{"formula": "InNi4Cu", "sg": "P-6m2, No. 187", "xc": "SevenNet-l3i5 (machine-learned potential)", "bulk modulus [GPa]": 151}
{"formula": "FrCrSe2", "sg": "R-3m", "xc": "DFT (PBEsol)", "bulk modulus [GPa]": 48}
{"formula": "GeN", "sg": "Pnnm, No. 58", "xc": "MACE-MPA-0 (machine-learned potential)", "bulk modulus [GPa]": 87}
{"formula": "CaSiSeO6", "sg": "P312, No. 149", "xc": "SevenNet-l3i5 (machine-learned potential)", "bulk modulus [GPa]": 120}
{"formula": "SrMgAl3", "sg": "I-4m2", "xc": "HSE06 hybrid DFT", "bulk modulus [GPa]": 51}
{"formula": "MoNb2TaC4", "sg": "Cm, No. 8", "xc": "PET-OMat-S (machine-learned potential)", "bulk modulus [GPa]": 290}
{"formula": "Ni3Sr4Sb", "sg": "Pmm2, No. 25", "xc": "DFT (PBEsol)", "bulk modulus [GPa]": 38}
{"formula": "Ge2H6O2S", "sg": "Cmcm, No. 63", "xc": "rVV10", "bulk modulus [GPa]": 10}
{"formula": "ZrBi2CaO6", "sg": "R3, No. 146", "xc": "MACE-MPA-0+D3(BJ) (machine-learned potential)", "bulk modulus [GPa]": 96}
{"formula": "ordered Ta0.5Nb0.5W", "sg": "Fm-3m, No. 225", "xc": "WC", "bulk modulus [GPa]": 255}
{"formula": "Sc3As2Se", "sg": "P-3m1", "case": "on the lattice of Sc3As2S", "xc": "DFT (PBEsol)", "bulk modulus [GPa]": 109}
{"formula": "AlNi6Mg5", "sg": "Immm, No. 71", "case": "using the Mg5Pt6Al cell parameters", "xc": "DFT (PBEsol)", "bulk modulus [GPa]": 55}
{"formula": "Li8SF6", "sg": "R-3, No. 148", "xc": "PET-MAD-S 1.6+D3(BJ) (machine-learned potential)", "bulk modulus [GPa]": 51}
{"formula": "Ni7CoSi2Ge2", "sg": "Pm, No. 6", "xc": "PET-OMat-S (machine-learned potential)", "bulk modulus [GPa]": 183}
{"formula": "SnAu", "sg": "Pm-3m", "xc": "PET-OMat-S (machine-learned potential)", "bulk modulus [GPa]": 73}
{"formula": "Fe2Mn", "sg": "Immm", "xc": "DFT (PBEsol)", "remark": "not the ground state; doubtful", "bulk modulus [GPa]": 194}